DFT results

Ir substituting for Si (Ir_Si) in beta-silicon nitride was studied in r²SCAN, where its dNN(Ir–N) at q = +2 equals 1.84 Å, its displacement of Ir from the lattice site in charge state +2 equals 0.22 Å, its dNN(Ir–N) at q = +1 equals 1.84 Å, its displacement of Ir from the lattice site in charge state +1 equals 0.29 Å, its dNN(Ir–N) at q = 0 equals 1.88 Å and its displacement of Ir from the lattice site in charge state 0 equals 0.36 Å.
Within HSE06, Ir substituting for Al (Ir_Al) in InAl7N8 (Cm) (an ordered alloy, on the 4b site with 4 N neighbours at a mean 1.90 Å) is found to have a dNN(Ir–N) at q = +2 of 1.91 Å, a displacement of Ir from the lattice site in charge state +2 of 0.14 Å, a dNN(Ir–N) at q = +1 of 1.98 Å, a displacement of Ir from the lattice site in charge state +1 of 0.10 Å, a dNN(Ir–N) at q = 0 of 2.02 Å and a displacement of Ir from the lattice site in charge state 0 of 0.08 Å.
Within HSE06, Ir substituting for Al (Ir_Al) in wurtzite aluminum nitride is found to have a dNN(Ir–N) at q = -4 of 2.11 Å and a displacement of Ir from the lattice site in charge state -4 of 0.58 Å.
Ir substituting for Ga (Ir_Ga) in wurtzite gallium nitride (P6_3mc) was studied in DD-RSH-CAM, where its dNN(Ir–N) at q = +2 equals 1.91 Å, its displacement of Ir from the lattice site in charge state +2 equals 0.08 Å, its dNN(Ir–N) at q = +1 equals 1.97 Å, its displacement of Ir from the lattice site in charge state +1 equals 0.10 Å, its dNN(Ir–N) at q = 0 equals 2.03 Å and its displacement of Ir from the lattice site in charge state 0 equals 0.01 Å.